Computed values

Si, complex formed by a hydrogen interstitial defect and a vacancy, charge +1, C3v symmetry, local vibrational mode: the 2nd highest of 2, a bend or wag of H across its bond to Si, 2-fold degenerate / HSE06 at r2SCAN's lattice / harmonic wavenumber (64-site cell, one k-point) 615 cm-1
amorphous SiO2 surface with 4.1 OH groups per nm², band of the bend of OH bonded to Si (mixed with the Si-O stretch of OH bonded to Si; the lower in wavenumber of 2 such; 2 modes per cell) at the reacting site before the step O-H* + O-HfCl3* → (O)2HfCl2* + HCl (earlier: HfCl4 binds at O-H and loses Cl as HCl), 1.5 nm² cell / r2SCAN+rVV10 (remark: such values missed their lab check in r2SCAN+rVV10; one small patch, and a learned potential made the glass) / harmonic wavenumber (intensity-weighted mean) 872 cm-1